Computed values

PET-OMat-S (machine-learned potential) gives neutral Ge on the Si site (GeSi) (next to 3 Ge and 1 Si) in SiGe [P2_1/m, #11] (Ge-rich environment, 48 atoms per supercell) a formation energy of 0.0 eV.
HSE06+D3(BJ) gives an I atom occupying a S lattice site (IS) (site 2 of 4) in GaIn7Se4S4 [P3m1, #156] (1 out of 12) a calculated widest gap near the Fermi level of 1.171 eV and a calculated gap between filled and empty levels of 0.000 eV.
PBEsol predicts that a neutral vacant Ti site (VTi) (next to 1 Al, 1 Nb, 8 Ru and 4 Ti) in Ti-Nb-Ru-Al compound Ti3Nb2Ru6Al [Pmm2, #25] (24-atom simulation cell, with respect to the elemental phases) has a formation energy of 3.6 eV.
rev-vdW-DF2 predicts that La4H8Br3Cl [Pm, #6] has a volume of 18 Å³ per atom.
HSE06 predicts that a KGeNO(100) slab [Pca2_1, #29] (14.4 Å slab) has a mean distance to the nearest neighbour of 1.981 Å, a distance between the film's outermost nuclei of 12.93 Å and a shortest distance between two atoms of 1.700 Å.
MACE-MPA-0 (machine-learned potential) gives GaAl3In6P2As8 [C2, #5] a volume of 26 Å³ per atom.
HSE06 predicts that the Zn-Al compound Zn3Al5 [R-3m, #166] has a calculated band gap of 0.0 eV.
r2SCAN gives a neutral vacant Bi site (VBi) in Bi2EuO4Br [P4/mmm, #123] (32-atom simulation cell, with respect to the elemental phases) (remark: doubtful: it includes the strain energy of another functional's geometry) a formation energy of 6.6 eV.
r2SCAN gives the V-Co-Ni compound VCo3Ni2 [C2/m, #12] (remark: doubtful) a density of 8.688 g/cm³, a mean distance to the nearest neighbour of 2.437 Å, a lattice constant a of 8.127 Å, a lattice constant b of 3.381 Å, a lattice constant c of 5.111 Å and a β of the conventional cell of 110.0 °.
LDA predicts that MgAl2Se4 [R-3m] has a hole mass (harmonic mean over directions) of 0.664 m_e.
HSE06 gives CdSbO3 [R3, #146] a formation energy of -1.2 eV per atom.
LDA gives a Mg atom occupying an In lattice site (MgIn) (site 2 of 2) in Ga6In2AsSb7 [P1, #1] (1 out of 6) a substitution energy of -0.1 eV.
PET-OMat-S (machine-learned potential) gives Pt substituting for Ti (site 1 of 2) in Ti2Si2MoC5 [P3m1] (1 in 8) a substitution energy of 2.2 eV.
HLE16 gives BiRaO2I [Cmcm, #63] (remark: doubtful) a mean electron effective mass of 0.77 electron masses.
MACE-MPA-0 (machine-learned potential) predicts that tantalum titanium vanadium oxide (Ta4TiVO12) [Cm, #8] has a bulk modulus of 185 GPa.
As measured, BaCrO4 (Pnma) has a band gap of 2.6 eV. HSE06 predicts that BaCrO4 (barium chromate) [Cmcm, #63] has a calculated band gap of 4.2 eV.
r2SCAN+SOC gives a neutral He interstitial in Ir3B2 [Fdd2] (30-atom cell) a density of states within about 0.4 eV of the Fermi level of 0.506 states/eV per atom.
r2SCAN gives a Sn atom occupying a Ga lattice site (SnGa) (next to 3 As and 1 P) in Al2Ga3P2As3 [C2, #5] (1 out of 9) a lattice constant a of 12.53 Å, a lattice constant b of 5.620 Å, a lattice constant c of 8.892 Å, a mean distance from the doped site to its 4 nearest neighbours of 2.624 Å and a change in volume per atom of 1.956 %.
r2SCAN predicts that CrMo2CN2 [P-6m2] has a density of states within about 0.2 eV of the Fermi level of 0.568 states/eV per atom.
r2SCAN gives a Ga atom occupying a Zr lattice site (GaZr) (6-fold site) in hexagonal zirconium monoxide (1 out of 18) a density of states within about 0.4 eV of the Fermi level of 0.180 states/eV per atom.
vdW-DF3-opt2 gives the (110) facet of Mg-Ag-Zn compound MgAg2Zn [Fm-3m, #225] (4.5 Å slab) (remark: doubtful: it includes the strain energy of another functional's geometry) a surface energy of 0.9 J/m².
r2SCAN predicts that the (001) surface of CdTe [P42/mnm] (11.5 Å film) has a mean distance to the nearest neighbour of 2.772 Å, a distance between the film's outermost nuclei of 9.732 Å and a shortest distance between two atoms of 2.739 Å.
r2SCAN predicts that the (100) surface of Ti3C [Immm] (9.1 Å film) has a mean distance to the nearest neighbour of 2.069 Å, a distance between the film's outermost nuclei of 8.071 Å and a shortest distance between two atoms of 2.005 Å.
PET-MAD-S 1.6 (machine-learned potential) gives neutral interstitial Pd (Pd_i) in Pd-Au compound PdAu7 [Fm-3m, #225] (Pd-rich environment, 32 atoms per supercell) a formation energy of 3.5 eV.
PBEsol+DMFT gives the (100) surface of Tl2MnSnTe4 [I-42m] (8.4 Å film) (remark: not the ground state) a largest lasting moment of a d shell in the paramagnet of 4.817 μB and a largest instantaneous moment of a d shell of 4.837 μB.
PBEsol predicts that neutral interstitial Cd (Cd_i) in cesium cadmium phosphide (CsCd4P3) [P4/mmm, #123] (supercell of 32 atoms) has a calculated gap between filled and empty levels of 0.000 eV.
When undoped ZrS3 (ZrSe3 type, P21/m) is measured, the optical gap is 2.2 eV (optical absorption). BEEF-vdW gives an Y atom occupying a Zr lattice site (YZr) in ZrS3 (zirconium trisulfide) [P2_1/m, #11] (1 out of 8) a calculated widest gap near the Fermi level of 1.161 eV and a calculated gap between filled and empty levels of 0.000 eV.
LDA predicts that a Pb atom occupying a Mg lattice site (PbMg) (4-fold site) in β′-Mg9Si5 (1 out of 18) (remark: doubtful: it includes the strain energy of another functional's geometry) has a substitution energy of 1.3 eV.
r2SCAN gives a PdCs2I2Cl4(100) slab [I4/mmm, #139] (12.1 Å slab) an electron affinity of 5.7 eV.
HSE06 gives the (10-10) surface of YCuPb [P63mc] (3.9 Å film) a calculated band gap of 0.0 eV.
r2SCAN gives the (10-11) facet of V-Mo compound VMo6 [R-3m, #166] (7.5 Å slab) a calculated band gap of 0.0 eV.
PET-OMat-S (machine-learned potential) predicts that Al substituting for Ge in CaYAuGe [F-43m] (1 in 8) has a substitution energy of 0.7 eV.